With DFT (r2SCAN), we obtain for Ti5Co4Ag (No. 123) a G of 70.8 GPa, a modulus of elasticity of 183 GPa, a Poisson ratio of 0.29, a density of 6.86 g/cm³, a bulk modulus of 146 GPa and a Ranganathan–Ostoja-Starzewski anisotropy index of 0.16.
Calculations on Rb2ThI4Br2 (No. 12) with r2SCAN+rVV10 yield an average volume per atom of 42.6 Å^3/atom.